Computed values

[HSE06] 4H-CSi, pair made of interstitial hydrogen and vanadium on the silicon site, 4H polytype, charge 0, spin 1, on the quasi-cubic site of Si, about Cs symmetry, nucleus: V with 1 H at 1.74 Å and 5 C at 1.97 to 2.54 Å, part of the defect and with the most spin (remark: not checked against measurements): ⁵¹V nuclear quadrupole coupling constant (NQCC) = -4.87 MHz, asymmetry parameter η = 0.44